DFT results

crystal	space group	method	sizes of spin moments (with spin-orbit coupling, Mn) [μB]
MnZn4Po5	I-4	r2SCAN+rVV10	4.41